Compound & Symmetry & Case & Functional & Remark & Result \\
\hline
FeSbAs & Pmn21 & +1% biaxial strain in the (001) plane & PET-OMAD-S (machine-learned potential) & - & volume per atom 17.3 A^3/atom \\
Cu₃HgC & Pm3̄m & ε_biax = +2.4% in the (001) plane, all other strains zero & PBE & - & mean nearest-neighbour (NN) spacing 2.196 Å; d_min(Cu–first shell) 2.004 Å; d_max from Cu to its first coordination shell 2.052 Å \\
Pb₆SSe₃Te₂ & Pm & - & PBEsol & doubtful & electron effective mass m* 0.12 m0 \\
NaLiTaNbO₆ & C2 & - & optB88-vdW & doubtful & hole eff. mass (directional harmonic avg.) 1.892 m0 \\